{"formula": "CO2Ti2", "sg": "I-4m2, no. 119", "xc": "PBE+D3(BJ)", "a [Å]": 3.274, "c-axis length [Å]": 11.71, "theoretical density [g/cm^3]": 3.698, "⟨dNN⟩ [Å]": 1.880, "mean spacing of neighbouring layers [Å]": 5.854}